First-principles data

crystal  symmetry  functional  remark  energy of mixing ΔE_mix (reference states: CsLiSe and CsLiS, both in space group Cmcm) [meV/atom]
Cs2Li2SeS  P-1  WC  doubtful: it includes the strain energy of another functional's geometry  1.603